DFT (r2SCAN) gives Rb2NaBO3 (C2) a B–O nearest-neighbor distance of 1.39 Å, a Na–O nearest-neighbor distance of 2.28 Å and a Rb–O nearest-neighbor distance of 2.65 Å.
DFT (r2SCAN) gives NbRuIrPt (Pmmm) an Ir–Pt nearest-neighbor distance of 2.74 Å and a Nb–Ru nearest-neighbor distance of 2.74 Å.
r2SCAN+rVV10 gives Y6CoI10 (P-1) an Y–Co nearest-neighbor distance of 2.54 Å and an Y–I nearest-neighbor distance of 3.00 Å.
r2SCAN+rVV10 predicts that RbPbSb (Pnma) has a Pb–Sb nearest-neighbor distance of 3.07 Å and a Rb–Sb nearest-neighbor distance of 3.73 Å.
DFT (r2SCAN) predicts that Y2CrN4 (P21/m) has a Cr–N nearest-neighbor distance of 1.70 Å and an Y–N nearest-neighbor distance of 2.33 Å.
DFT (r2SCAN) predicts that Sr2Ni2Zn (C2/c) has a Ni–Zn nearest-neighbor distance of 2.43 Å and a Sr–Ni nearest-neighbor distance of 3.07 Å.
DFT (r2SCAN) predicts that Ga4Sn (C2/m) has a shortest Ga–Ga bond length of 2.54 Å and a Ga–Sn nearest-neighbor distance of 3.10 Å.
DFT (r2SCAN) gives LiAgPdF$_{5}$ (C2/c) a Li–F nearest-neighbor distance of 1.87 Å, a Pd–F nearest-neighbor distance of 1.96 Å and an Ag–F nearest-neighbor distance of 2.31 Å.
DFT (r2SCAN) predicts that Y$_{3}$GaSi$_{3}$ (Imm2) has a Ga–Si nearest-neighbor distance of 2.38 Å, a shortest Si–Si bond length of 2.42 Å and an Y–Si nearest-neighbor distance of 2.95 Å.
r2SCAN+rVV10 gives C10H18N2O8Zn (P21/c) a H–O nearest-neighbor distance of 0.99 Å, a H–C nearest-neighbor distance of 1.09 Å, a C–O nearest-neighbor distance of 1.24 Å, a N–C nearest-neighbor distance of 1.33 Å and a Zn–O nearest-neighbor distance of 2.05 Å.
DFT (r2SCAN) gives IrPt$_{3}$ (P4/nmm) a shortest Ir–Ir bond length of 2.66 Å and a shortest Pt–Pt bond length of 2.76 Å.
r2SCAN+rVV10 gives RbPu$_{2}$Cl$_{5}$ (I4/mcm) a Pu–Cl nearest-neighbor distance of 2.87 Å and a Rb–Cl nearest-neighbor distance of 3.37 Å.
DFT (r2SCAN) gives CaLa4Ag5 (P4/mmm) a Ca–Ag nearest-neighbor distance of 3.25 Å and a La–Ag nearest-neighbor distance of 3.28 Å.
DFT (r2SCAN) gives Ni3Pt7Cu2 (Fmmm) a Ni–Pt nearest-neighbor distance of 2.65 Å, a Pt–Cu nearest-neighbor distance of 2.65 Å and a shortest Pt–Pt bond length of 2.69 Å.
DFT (r2SCAN) predicts that Hf3Zr3IrBi2 (P-62m) has a Hf–Ir nearest-neighbor distance of 2.66 Å and a Zr–Bi nearest-neighbor distance of 3.05 Å.
DFT (r2SCAN) predicts that Sr$_{2}$La$_{6}$Cu$_{3}$TiO$_{16}$ (Cmmm) has a Cu–O nearest-neighbor distance of 1.90 Å, a Ti–O nearest-neighbor distance of 1.90 Å, a La–O nearest-neighbor distance of 2.29 Å and a Sr–O nearest-neighbor distance of 2.61 Å.
r2SCAN+rVV10 gives Fr$_{2}$AuAs (Cmcm) an Au–As nearest-neighbor distance of 2.50 Å and a Fr–Au nearest-neighbor distance of 3.70 Å.
DFT (r2SCAN) gives BaLaIn$_{2}$ (P4/mmm) a La–In nearest-neighbor distance of 3.41 Å and a Ba–In nearest-neighbor distance of 3.73 Å.
DFT (r2SCAN) gives Sc$_{6}$Zn$_{5}$In (Immm) a Sc–Zn nearest-neighbor distance of 2.86 Å and a Sc–In nearest-neighbor distance of 2.98 Å.
DFT (r2SCAN) gives MgAlB14 (Imma) a shortest B–B bond length of 1.72 Å, an Al–B nearest-neighbor distance of 2.10 Å and a Mg–B nearest-neighbor distance of 2.42 Å.
DFT (r2SCAN) predicts that Zr$_{4}$NiAu (P4/mcc) has a shortest Au–Au bond length of 2.70 Å, a shortest Ni–Ni bond length of 2.70 Å and a Zr–Ni nearest-neighbor distance of 2.75 Å.
DFT (r2SCAN) gives SrPu$_{4}$O$_{12}$ (C2/m) a Pu–O nearest-neighbor distance of 1.84 Å and a Sr–O nearest-neighbor distance of 2.57 Å.
r2SCAN+rVV10 predicts that NaCaScCl6 (P-31c) has a Sc–Cl nearest-neighbor distance of 2.49 Å, a Ca–Cl nearest-neighbor distance of 2.72 Å and a Na–Cl nearest-neighbor distance of 2.81 Å.
r2SCAN+rVV10 predicts that Sr$_{3}$Pd$_{4}$Bi$_{2}$Sb$_{2}$ (P$\bar{3}$m1) has a Pd–Bi nearest-neighbor distance of 2.75 Å, a Pd–Sb nearest-neighbor distance of 2.77 Å and a Sr–Pd nearest-neighbor distance of 3.11 Å.
DFT (r2SCAN) gives Y$_{2}$RuSi$_{2}$ (C2/m) a Ru–Si nearest-neighbor distance of 2.39 Å, a shortest Si–Si bond length of 2.52 Å and an Y–Si nearest-neighbor distance of 2.91 Å.
DFT (r2SCAN) gives Ba2Cu6GaSi (R-3m) a Cu–Si nearest-neighbor distance of 2.32 Å, a Cu–Ga nearest-neighbor distance of 2.52 Å and a Ba–Cu nearest-neighbor distance of 3.26 Å.
DFT (r2SCAN) gives Ce$_{2}$PrSmN$_{4}$ (P2/m) a Ce–N nearest-neighbor distance of 2.49 Å, a Sm–N nearest-neighbor distance of 2.56 Å and a Pr–N nearest-neighbor distance of 2.60 Å.
r2SCAN+rVV10 predicts that CsMgAt$_{3}$ (P6$_{3}$/mmc) has a Mg–At nearest-neighbor distance of 3.01 Å and a Cs–At nearest-neighbor distance of 4.19 Å.
DFT (r2SCAN) predicts that Y4CuAg (P4/mmm) has an Y–Cu nearest-neighbor distance of 3.02 Å and an Y–Ag nearest-neighbor distance of 3.13 Å.
DFT (r2SCAN) predicts that Yb$_{2}$NpO$_{6}$ (P4$_{2}$/mnm) has a Np–O nearest-neighbor distance of 2.07 Å and an Yb–O nearest-neighbor distance of 2.22 Å.
DFT (r2SCAN) predicts that La$_{3}$Ag$_{9}$Zn$_{2}$ (Immm) has an Ag–Zn nearest-neighbor distance of 2.68 Å, a shortest Ag–Ag bond length of 2.71 Å and a La–Ag nearest-neighbor distance of 3.19 Å.
DFT (r2SCAN) predicts that ScNbC$_{2}$ (P6$_{3}$/mmc) has a Nb–C nearest-neighbor distance of 2.24 Å and a Sc–C nearest-neighbor distance of 2.31 Å.